{"compound": "Ge on Si's site near the interface of SiO2 on Si0.75Ge0.25(001) strained to Si", "system": "1.8 Å into the amorphous SiO2 from interface 2, at a site bonded to 4 O", "method": "TASK", "remark": "one site in one model; shallow levels aren't counted", "q (E_VBM ≤ E_F ≤ E_CBM, Si0.75Ge0.25) [e]": 0.00}